Calculated properties

AlW7 [P4/mmm] was studied in HSE, where its electronic density of states near the Fermi level (within about 0.2 eV) equals 0.380 states/eV per atom.
Within LDA+U, hexagonal GaTi4C2S [P-6m2, hexagonal] is found to have a computed bandgap of 0.00 eV.
Within HSE, monoclinic PbBeMgSiAs4 [C2, monoclinic] is found to have an atomic volume of 23.3 Å³ per atom.
Within MEAM (force field), monoclinic ZrCu [Cm, monoclinic] (-3% [001] uniaxial strain) is found to have a strain energy of 7.782 meV atom⁻¹ and a σ (uniaxial, tension positive) of -4.883 GPa.